Within r2SCAN+rVV10, Cr2Te2BrCl (Pmm2, orthorhombic) is found to have a rms displacement at 298 K (Cr, a) of 0.089 Å, a rms displacement at 298 K (Cr, b) of 0.089 Å, a rms displacement at 298 K (Cr, c) of 0.103 Å, a rms displacement at 298 K (Te, a) of 0.094 Å, a rms displacement at 298 K (Te, b) of 0.080 Å and a rms displacement at 298 K (Te, c) of 0.103 Å.
Cu2MgTiSe4 (I-42m, tetragonal) was studied in r2SCAN meta-GGA, where its highest polar longitudinal frequency equals 352 cm-1.
La2Ag2O2TeSe (P4mm, tetragonal) was studied in r2SCAN meta-GGA, where its highest phonon frequency equals 511 cm-1, its highest longitudinal phonon frequency at gamma equals 510 cm-1, its mean phonon frequency equals 166 cm-1, its Debye temperature of the mean phonon frequency equals 318 K, its widest phonon gap equals 47 cm-1 and its zero point energy equals 30.9 meV/atom.
Within r2SCAN+rVV10, PrTeCl (P4/nmm, tetragonal) (at 600 K) is found to have a lattice thermal conductivity of 2.2 W/(m K), an isotopically pure lattice thermal conductivity of 2.2 W/(m K), a lattice thermal conductivity in 100 nm grains of 1.9 W/(m K), a lattice thermal diffusivity of 1.5 mm²/s, an isochoric heat capacity of 1.49 MJ/(m³ K) and a heat capacity weighted anharmonic linewidth percent of frequency of 3.7.